DFT results

amorphous InGaZnO4 of low density (5.53 g/cm³), Zn atom (bonded to 3 O and 1 H; to 4 O without the defect; 1.88 Å from the defect) at an O vacancy holding two H (charge 0; as two H on metals; the missing O was bonded to 2 In and 2 Zn; nearest metals In at 2.0 Å, Zn at 2.2 Å, In at 2.3 Å, Zn at 2.5 Å and Zn at 3.5 Å) / HSE06 on r²SCAN geometries (remark: such values missed their lab check; a learned potential made the glass) / zinc-67 quadrupolar coupling C_Q: 35.0 MHz
bare NiAl(110), C atom (bonded to 3 H and Si; one of 2 alike) of intact adsorbed SiMe2(NMe2)2, coverage 1.08 per nm² / RPBE ΔSCF on r²SCAN+rVV10 geometries (remark: its lab check passed, but had no case like this; the hole is probably overscreened in this small cell) / C 1s binding energy (referenced to the Fermi level, calibrated to one measured line): 285.01 eV
BH2F* → BHF* + H* on Rh(211) / r²SCAN+rVV10//rev-vdW-DF2 (remark: the same calculation in rev-vdW-DF2 missed its lab check; the slab's lower magnetic state isn't used; further bonds break past the saddle; the top lies below the separated reactants or products) / activation barrier relative to the adsorbed reactant: 0.01 eV / TS energy vs. gas-phase reactant: -2.42 eV
pair of neutral Cl and Kr atoms in vacuum, lowest electronic state found / scalar-relativistic r²SCAN / energy of the HOMO with the atoms 0.2 Å apart: -4.99 eV / energy of the HOMO with the atoms 0.25 Å apart: -5.54 eV / energy of the HOMO with the atoms 0.3 Å apart: -5.86 eV / energy of the HOMO with the atoms 0.35 Å apart: -5.44 eV / energy of the HOMO with the atoms 0.4 Å apart: -4.44 eV / energy of the HOMO with the atoms 0.45 Å apart: -3.60 eV
pair of neutral Ca and Ga atoms in vacuum, lowest electronic state found, head-on collision, by centre-of-mass energy / scalar-relativistic PBE0 (remark: not checked against measurements) / distance of closest approach at 1 eV: 2.171 Å / distance of closest approach at 3 eV: 1.944 Å / distance of closest approach at 10 eV: 1.613 Å / distance of closest approach at 30 eV: 1.300 Å / distance of closest approach at 100 eV: 0.996 Å / distance of closest approach at 300 eV: 0.736 Å
Si(100)-(2×1), with one OH and one H on each dimer, and every OH on the same side of the row, reaction O-H* + O-AlCl2* → (O)2AlCl* + HCl (later ligand exchange; following O-H* + AlCl3 → O-AlCl2* + HCl; the grafted Al is bonded to one O and one OH of the surface), 1.18 nm² cell / RPBE//r²SCAN+rVV10 (remark: not checked against measurements) / E_rxn to fully separated products: 1.07 eV / reaction energy to the adsorbed products, before desorption: 0.89 eV / desorption energy of the volatile product: 0.18 eV
aqueous cleavage of the Si-N bond of Si(NH2)3-NHSiH3 (a cluster model of silicon nitride) by HO2⁻ (keeping its O-O bond), 3 further explicit waters, etchant at 1 mol/L, associative path / r²SCAN-D4/SMD//B3LYP-D4 (remark: this method missed its lab check) / Gibbs free energy of association of the separated reactants into the reactant complex at 25 °C: 4.6 kJ/mol / free energy of the Si–O bond-forming transition state TS1 relative to the isolated reactants at 25 °C: 36.9 kJ/mol / relative free energy ΔG of the adduct IM1 at 25 °C (separated reactants taken as zero): 21.5 kJ/mol / G_rel of the 2nd TS (H transfer, 25 °C, reference: reactants at infinite separation): 43.1 kJ/mol / G_rel of intermediate 2 (adduct, 25 °C, reference: reactants at infinite separation): 47.8 kJ/mol / Gibbs free energy of the product complex relative to the separated reactants at 25 °C: -13.7 kJ/mol
adsorbed CH3OH on Ru(0001) / detailed balance with unit sticking on r²SCAN+rVV10//rev-vdW-DF2 (remark: the same calculation in rev-vdW-DF2 missed its lab check on binding energies) / log₁₀ of the desorption rate coefficient in s⁻¹ at 200 °C: 6.9 / log₁₀ of the desorption rate coefficient in s⁻¹ at 300 °C: 8.5 / log₁₀ of the desorption rate coefficient in s⁻¹ at 400 °C: 9.5
amorphous InGaZnO_x (In/Ga/Zn molar ratio 2/1/1), In atom (bonded to 5 O at 2.07 to 2.28 Å), defect-free, quenched sample 4 / r²SCAN with semicore states (remark: such values missed their lab check, which had only other elements; a learned potential made the glass) / ¹¹⁵In NQCC (C_Q): -211 MHz
the reaction IrHF5* → IrF5* + H* on Ir(111) / harmonic transition-state theory on r²SCAN+rVV10//rev-vdW-DF2 (remark: the same calculation in rev-vdW-DF2 missed its lab check on barriers) / log10 of the forward rate constant in s⁻¹ at 200 °C: 13.0 / log10 of the forward rate constant in s⁻¹ at 300 °C: 13.1 / log10 of the forward rate constant in s⁻¹ at 400 °C: 13.1 / log10 of the reverse rate constant in s⁻¹ at 300 °C, per site at unit coverages: 5.8
amorphous HfO2 surface with an F coverage of 6.7 nm⁻², reaction Hf* + 4 F* + 3 HCl(g) → Hf vacancy + HfFCl3(g) + 3 HF(g) at a top Hf atom (originally bonded to 5 F and 1 O), 1.19 nm² cell / rev-vdW-DF2//r²SCAN+rVV10 (remark: r2SCAN+rVV10 missed its lab check on which materials etch; one patch of a glass that a learned potential made; the surface is metastable, as it has a lower form) / total reaction energy per atom removed: 4.03 eV
amorphous Al2O3 with 7.2 OH per nm², MoCl5 adsorbed on a full inhibitor layer of dichlorodimethylsilane (bound by SiMe2Cl2 + H* → SiC2H6Cl* + HCl; 3.6 per nm²), less one molecule per cell,, 1.11 nm² cell / HSE06-D3(BJ)//r²SCAN+rVV10 (remark: not checked against measurements; one patch of a glass that a learned potential made; the slab has a lower form) / ΔE_ads for the molecularly adsorbed state (negative = stable): -0.86 eV